* CdY₂Se₄(0 1 1) surface (Cmc2₁): r2SCAN+rVV10 (remark: perhaps lowered by a distortion) specific surface energy 0.73 J m⁻²
* Pd₈Os₈Ti₃Hf₉(0 0 1) surface (C2/m): DFT (r2SCAN) specific surface energy 1.77 J m⁻²
* IrGe₂(1 1 0) surface (I4₁/acd): DFT (r2SCAN) specific surface energy 1.16 J m⁻²
* Al₈La₇SrO₂₄(213̄1) surface (Pm3̄m): DFT (r2SCAN) specific surface energy 1.65 J m⁻²
* HfOS (hafnium oxysulfide) (P4/nmm), (0 0 1) slab: DFT (r2SCAN) specific surface energy 0.43 J m⁻²
* Al₃Si(1 1 1) surface (Pm3̄m): DFT (r2SCAN) specific surface energy 0.71 J m⁻²
* Al₁₂Hg₄Mg₁₃(5 3 0) surface (I4̄3m): DFT (r2SCAN) (remark: perhaps lowered by a distortion) specific surface energy 0.71 J m⁻²
* Sn₂InTe₂I(0 4 1) surface (Cmcm): r2SCAN+rVV10 specific surface energy 0.28 J m⁻²
* Hf₂₂UMgO₂₄N₁₆(0 1 0) surface (Pm): DFT (r2SCAN) specific surface energy 1.27 J m⁻²
* Pt₇OsRu₈VSc₁₅(011̄8) surface (R3m): DFT (r2SCAN) specific surface energy 2.11 J m⁻²
* HgMgSi₂O₆(0 1 0) surface (C2/c): DFT (r2SCAN) specific surface energy 0.55 J m⁻²
* Cd₂AgBS₄(1 0 2) surface (I4̄2m): DFT (r2SCAN) specific surface energy 0.38 J m⁻²
* Mg2MnN2 (Immm), (103) surface: r2SCAN+rVV10 specific surface energy 1.32 J m⁻²
* Ni₂CaO₄(1 1 3) surface (Fddd): DFT (r2SCAN) (remark: may be polar) specific surface energy 0.89 J m⁻²
* half-Heusler SnPtTh(1 0 0) surface: DFT (r2SCAN) (remark: may be polar) specific surface energy 1.36 J m⁻²
* AlHf₉Si₄(0 0 1) surface (Fmmm): DFT (r2SCAN) specific surface energy 1.86 J m⁻²
* Al₂Ag(3 3 1) surface (Fm3̄m): DFT (r2SCAN) specific surface energy 1.11 J m⁻²
* TlBa₆Sr₆O₂₆(1 0 0) surface (P1̄): DFT (r2SCAN) specific surface energy 0.69 J m⁻²
* BaThO₃ (barium thorate) (Pnma), (0 0 1) slab: r2SCAN+rVV10 specific surface energy 1.15 J m⁻²
* Cs6TaO4 (C2221), (041) surface: r2SCAN+rVV10 (remark: perhaps lowered by a distortion) specific surface energy 0.14 J m⁻²
* Li3Ti3V5Co8Ge8 (R3m), (0001) surface, no spin: DFT (r2SCAN) (remark: may be polar) specific surface energy 1.78 J m⁻²
* Mg₂TiO₄ (magnesium orthotitanate) (P2/c), (1 0 1̄) slab: DFT (r2SCAN) specific surface energy 1.51 J m⁻²
* Ca₃PI₃(2 1 0) surface (I4₁32): DFT (r2SCAN) specific surface energy 0.38 J m⁻²
* PtMgLu₂O₆(1 1 2̄) surface (P2₁/c): DFT (r2SCAN) specific surface energy 1.74 J m⁻²
* Ca2Pd6B (Fm-3m), (110) surface: DFT-PBEsol specific surface energy 1.60 J m⁻²
* Ta2V3S8 (C2/m), (100) surface: DFT (r2SCAN) specific surface energy 0.71 J m⁻²
* AuTaTiN(101̄0) surface (P6₃mc): DFT (r2SCAN) specific surface energy 1.74 J m⁻²
* Na₃Ga₃TeO₁₄As₂(213̄1) surface (P321): DFT-PBEsol (remark: perhaps lowered by a distortion) specific surface energy 0.94 J m⁻²
* MnSi₂ (manganese disilicide) (P4/mmm), (1 0 0) slab: DFT (r2SCAN) specific surface energy 1.90 J m⁻²
* Zn₂₂Mg₂S₂₃(1 0 1̄) surface (Pm): DFT (r2SCAN) specific surface energy 0.64 J m⁻²
* PtCoN(1 0 1) surface (P4/mmm): DFT (r2SCAN) specific surface energy 0.57 J m⁻²
* VNb₁₁Si₁₁B(2 3 1) surface (Imm2): DFT (r2SCAN) specific surface energy 1.53 J m⁻²